Al₃P₂As (Imm2, orthorhombic), +2.4% biaxial strain in the (001) plane by HSE06@PBE -> calculated minimum direct band gap 2.320 eV
ZrSe₂, sheet by HSEsol -> calculated minimum direct band gap 1.821 eV
zinc-blende ZnSe, -0.75% biaxial strain in the (110) plane by GGA-PBE -> calculated minimum direct band gap 1.172 eV; vs expt.: unstrained ZnSe (F-43m): band gap = 2.67 eV (300 K, direct)
Hf₂ZrS₆ (P-3m1, trigonal), -1.5% biaxial strain in the (0001) plane by HSE06@PBE -> calculated minimum direct band gap 2.581 eV
Cu2ZnSnS4 (I-4), +3% uniaxial strain along [100] by GGA-PBE (remark: doubtful: the gap is so narrow that the bands may be crossed or inverted) -> calculated minimum direct band gap 0.041 eV
La₃AlO₆ (R32, rhombohedral) by SCAN -> calculated minimum direct band gap 4.172 eV
ordered Ga₀.₅Al₀.₅As₀.₅Sb₀.₅ (R3m, rhombohedral) by GW (G₀W₀@PBE) -> calculated minimum direct band gap 0.964 eV
Zn3InAlO6 (R3m), -0.5% biaxial strain in the (0001) plane by HSEsol -> calculated minimum direct band gap 2.974 eV
Sc₂Ti₂O₇ (C2/m, monoclinic) by AM05 -> calculated minimum direct band gap 3.858 eV
GaBP₂ (P3m1, trigonal), +1.6% biaxial strain in the (0001) plane by HSE06@PBE -> calculated minimum direct band gap 1.666 eV
rhombohedral BaTiO₃ (R3m, rhombohedral) by HSE06 hybrid DFT -> calculated minimum direct band gap 4.487 eV; vs expt.: BaTiO3 (P4mm): smallest direct gap = 3.05 eV (298 K, optical absorption)
M'-type LuTaO₄, +1% uniaxial strain along [010] by HSE06@PBE -> calculated minimum direct band gap 6.373 eV
PbBrI (R3m, rhombohedral), +2.4% biaxial strain in the (0001) plane, other dimensions held by GLLB-SC -> calculated minimum direct band gap 4.293 eV
Ga₃P₂As (P3m1, trigonal) by r2SCAN meta-GGA -> calculated minimum direct band gap 1.830 eV
In2O3 (R3m) by WC -> calculated minimum direct band gap 0.706 eV; vs expt.: In2O3 (bixbyite, Ia-3): band gap = 2.9 eV
wurtzite AlSb by GGA-PBEsol -> calculated minimum direct band gap 0.971 eV; vs expt.: AlSb (F-43m): smallest direct gap = 2.22 eV (300 K, optical)